Task: estimate the DFT (LDA) result for Cu$_{2}$AgAl$_{3}$O$_{6}$ in C2/m.
Answer: enthalpy of mixing ΔH$_{mix}$ from the R-3m end members CuAlO$_{2}$ and AgAlO$_{2}$ 14.25 meV/atom